Simulation summary

compound  space group  system  theory  remark  result
gas-phase dissociative ionization e⁻ + AsCl2(SMe) → AsCl2 + SMe⁺ (rearranged) + 2 e⁻  -  -  ωB97M-V//ωB97X-D3(BJ)  not checked against measurements  thermochemical threshold energy at 0 K 10.31 eV
4H-SiC  P6₃mc  silicon-oxygen pair (Si_C–Oᵢ), in its lowest form at each charge  DFT (r2SCAN)  not checked against measurements  relaxation volume (charge -2, Fermi level at the valence band top) 24.8 Å³; relaxation volume (charge -2, Fermi level at the conduction band bottom) 24.1 Å³; slope of the formation energy with tensile biaxial strain in the (001) plane (charge -2, Fermi level at the valence band top) -524 meV/%; slope of the formation energy with tensile strain under uniaxial stress along [100] (charge -2, Fermi level at the valence band top, minimum over orientations) -211 meV/%; slope of the formation energy with tensile strain under uniaxial stress along [100] (charge -2, Fermi level at the valence band top, maximum over orientations) -209 meV/%
zircon-type ZrSiO₄  -  phosphorus-phosphorus pair (PSi–PSi), charge +1, spin 1/2, about Cs symmetry, nucleus: P with 4 O at 1.52 to 1.55 Å, part of the defect, 3.7 Å from the atom with the most spin  r2SCAN on HSE06 geometries  this charge is never the stable one  net spin on the atom (in its Voronoi cell) 0.011 electrons
cubic BN  -  carbon-vacancy pair (CN–VB), charge 0, spin 1, about C3v symmetry, nucleus: C with 3 B at 1.56 Å, part of the defect, 2.78 Å from the atom with the most spin  hybrid DFT (HSE06)  -  isotropic ¹³C hyperfine coupling a -1.43 MHz; axial ¹³C hyperfine coupling b (A∥ = a + 2b) -4.17 MHz; net spin on the atom (in its Voronoi cell) -0.084 electrons; net s spin on the atom (in its PAW sphere) -0.002 electrons; net p spin on the atom (in its PAW sphere) -0.036 electrons
trigonal Si₃N₄  P31c  α-Si3N4-type structure, in shear on (11-20) along [0001], other stresses relaxed  DFT (r2SCAN)  the indices depend on the axes' setting, which may be turned 180° about c from the usual one  distance between the Si-N neighbours that the load stretches most (at 0% shear strain) 1.737 Å; distance between the Si-N neighbours that the load stretches most (at 1.4% shear strain) 1.741 Å; distance between the Si-N neighbours that the load stretches most (at 3.5% shear strain) 1.747 Å; distance between the Si-N neighbours that the load stretches most (at 7% shear strain) 1.758 Å; distance between the Si-N neighbours that the load stretches most (at 10.5% shear strain) 1.771 Å; distance between the Si-N neighbours that the load stretches most (at 14% shear strain) 1.783 Å
Fe_4 adsorbed on TMS-functionalized α-cristobalite SiO₂(101) (2.4 O-TMS and 2.4 OH groups per nm²)  -  lowest heaped or upright form  r2SCAN+rVV10  may include a change of the surface itself; an atom lies within the surface  shortest Fe-Fe distance within the cluster 2.26 Å; shortest distance to a surface O atom 1.99 Å; net Bader charge on the cluster 0.93 e; net Hirshfeld spin moment on the cluster 11.9 μB; adhesion energy against the free cluster frozen in this shape (positive if bound) 1.63 eV
S diffusion along the Σ19 (331)[1-10] symmetric tilt grain boundary in fcc Cu  -  -  RPBE  the same calculation in r2SCAN missed its lab check  segregation energy from its most stable site in bulk Cu (negative if bound) -0.56 eV
bare Ir(111) surface  -  reaction SiCl4 → SiCl3* + Cl* (dissociative adsorption), 1.02 nm² cell  r2SCAN+rVV10  -  Bader charge of the reacting Ir atom at the transition state 0.11 e; Bader charge of the reacting Si atom at the transition state 2.17 e; Bader charge of the reacting Cl atom at the transition state -0.48 e
a-InGaZnO (In:Ga:Zn = 2:3:1)  -  O atom (bonded to 3 In and 1 Ga; 3.89 Å from the defect) at an O vacancy holding one H (charge +1; as H on metal; the missing O was bonded to 2 In and 2 Ga; nearest metals In at 2.1 Å, Ga at 2.2 Å, Ga at 2.4 Å, In at 2.5 Å and Zn at 2.9 Å)  DFT (r2SCAN)  such values missed their lab check; a learned potential made the glass; the sign means little, as η is near 1  quadrupole coupling C_Q of ¹⁷O -2.51 MHz; field-gradient asymmetry η 0.96
amorphous ternary oxide containing indium and zinc in a mole ratio of 1 to 3  -  Zn atom (neighbours O at 1.94, 1.96 and 2.10 Å; H at 1.57 Å; nearest metal Zn at 2.82 Å; 1.57 Å from the defect) at an O vacancy with one H 4.1 Å away (charge -1; as H on metal; the missing O was bonded to 1 In and 3 Zn; the metals nearest to the vacant site are In at 1.4 Å, Zn at 1.8 Å, Zn at 2.1 Å, Zn at 2.7 Å and Zn at 3.3 Å)  LAK ΔSCF on r2SCAN geometries  not checked against measurements; a learned potential made the glass; it may ionize in a larger cell; metals trap two of the electrons, and in HSE06 such forms are almost never as stable as charge +1; without the cell's charged background, about 0.2 eV higher per unit of positive charge  core-level Zn 2p binding-energy shift (relative to its element's mean in the defect-free film) -0.12 eV
GaAs  -  arsenic-beryllium pair (AsGa–BeGa), charge 0, spin 1/2, about Cs symmetry, nucleus: As with 3 Ga at 2.46 to 2.47 Å and 1 As at 2.58 Å, with the most spin  DD-PBE0 on HSE06 geometries  -  quadrupole coupling eQVzz/h of ⁷⁵As 109 MHz; net spin on the atom (in its Voronoi cell) 0.185 electrons
the reaction HCOOH* → HCO* + OH* on Rh(111) precovered with 1.9 (Cp) per nm²  -  1.57 nm² cell  r2SCAN+rVV10//rev-vdW-DF2  the same calculation in rev-vdW-DF2 missed its lab check on clean surfaces' barriers; any barrier to entering the layer is left out; the slab's lower magnetic state isn't used  energy of the transition state relative to the gas-phase reactant -0.63 eV
m-ZrO₂  -  iron at the zirconium position (FeZr), net spin 5 μB at charge -1 and 4 μB at charge -2  DFT (r2SCAN)  from an extrapolated curve; such barriers missed their lab check, and real ones can be far lower  classical capture barrier from the configuration-coordinate curves (electron capture at charge -1) 0.04 eV
bare AlN(10-10)  -  C atom (in C6O5W; bonded to W, and to N of the surface) of reacted W(CO)6 (split into C6O5W (on Al and N) and O (on Al)), coverage 1.08 per nm²  r2SCAN+rVV10  other products may be lower  bond length C-W 2.11 Å; bond length C-N (to the surface) 1.18 Å; height above the adsorbate-free surface's top heavy atom 2.3 Å
polar orthorhombic HfO₂  Pca2₁  tungsten at the hafnium position (WHf), net spin 2 μB at charge 0 and 3 μB at charge -1  HISS  a lower electronic state was found; such values missed their lab check  emission width at 0 K (hole capture at charge -1) 0.50 eV
a-InGaZnO (In:Ga:Zn = 1:1:2)  -  Zn atom (bonded to 4 O at 1.98 to 2.18 Å), defect-free, quenched sample 8  r2SCAN with semicore states  such values missed their lab check; a learned potential made the glass  quadrupole coupling C_Q of ⁶⁷Zn 19.4 MHz
bare rutile SnO2(110)  -  band of the antisymmetric Sn-O stretch of O bonded to Mo and three Sn (mixed with the Sn-O stretch of O bonded to Mo and Sn; the lower in wavenumber of 2 such; one mode per cell) at the reacting site after the step MoO2Cl2 → MoO2Cl* + Cl*, 1.3 nm² cell  rev-vdW-DF2  not checked against measurements; the product may have lower forms  infrared intensity (per cell, field normal to the surface) 0.2 km/mol
β-Ga₂O₃  -  calcium-vacancy pair (CaGa–VO), on the O site with 3 Ga neighbours at a mean 1.91 Å and the Ga site with 6 O neighbours at a mean 2.00 Å, net spin 0 μB at charge +1 and 1 μB at charge 0  DFT (r2SCAN)  one charge is never the lowest (negative U); this method missed its lab check  transition level above valence band (+1/0) 2.55 eV; transition level below conduction band (+1/0) 0.47 eV
tetragonal SrTiO3  I4/mcm  Tc on Ti's site, charge 0, spin 3/2, about C1 symmetry, nucleus: Tc with 6 O at 1.97 to 2.00 Å, part of the defect and with the most spin  DD-PBE0 on HSE06 geometries  not checked against measurements; some of the distortion may be the host's own; the sign means little, as η is near 1  quadrupole coupling eQVzz/h of ⁹⁹Tc 1.01 MHz
O vacancy with added N near the interface of monoclinic HfO₂(001) on amorphous SiO₂  -  0.8 Å into the monoclinic HfO2 from interface 2  HISS  one site in one model; the passivant doesn't stay bonded at the defect; the same calculation in HSE06 missed its lab check  transition level above valence band of monoclinic HfO2 (+4/+3) 1.24 eV
cubic MgZn₇Se₈  F-43m  antimony at the selenium position (SbSe), an ordered alloy, on the 16e site with 4 Zn neighbours at a mean 2.47 Å  hybrid DFT (HSE06)  a charge may not be stable; not checked against measurements  highest stable charge 2 e
reaction iPr-amd* → CH3CH(CH3)NC(CH3)NC(CH3)CH3* + H* on Al/Cu-terminated θ-CuAl2(101)  -  iPr-amd: N,N'-diisopropylacetamidinate  RPBE//rev-vdW-DF2  not checked against measurements  reaction energy (each species adsorbed separately) 0.47 eV
aqueous-phase deprotonation step [Co(C₆H₅O₇)(H₂O)₃] → [Co(C₆H₄O₇)(H₂O)₃]⁻ + H⁺  -  ligand, in any protonation state: citrate  r2SCAN-D4/SMD//B3LYP-D4 with no outer waters and a literature proton hydration energy  the same calculation in ωB97M-V/SMD missed its lab check; the method's mean absolute error on like measurements is 4.0 log units  pKa at 25 °C 7.1
single Mn atom adsorbed at the B step edge (triangular microfacet) of Mg(0001)  -  -  transition-state theory on RPBE with r2SCAN+rVV10's prefactor  the same calculation in r2SCAN+rVV10 missed its lab check on barriers; only a scale, as the barrier is under 3 kT  rate per path of hopping on the terrace (25 °C) 6.5e+11 s⁻¹; rate per path of hopping on the terrace (100 °C) 7.1e+11 s⁻¹; rate per path of hopping on the terrace (250 °C) 7.9e+11 s⁻¹; rate per path of hopping on the terrace (400 °C) 8.4e+11 s⁻¹